Calculated properties

Crystal & Symmetry & System & Theory & Result \\
\hline
ReMo$_{2}$TaS$_{8}$ & Pmm2, no. 25 & V$_{S}^{0}$ center (site 2 of 4), 24 atoms per supercell & HSE06@PBE & calculated max. energy gap near E$_{F}$ 0.923 eV; calculated highest occupied to lowest unoccupied eigenvalue gap 0.923 eV \\
PtTe & R$\bar{3}$m, no. 166 & two-dimensional structure, 1-layer & r²SCAN & vacuum work function 4.72 eV \\
sudburyite (palladium antimonide) & - & (11$\bar{2}$0) surface plane, t$_{film}$ = 6.1 Å & revPBE & vacuum work function 4.31 eV \\
TiHf$_{3}$C$_{2}$N$_{2}$ & R3m, no. 160 & - & PET-OMAD-S (machine-learned potential) & heat of formation -1.52 eV atom⁻¹ \\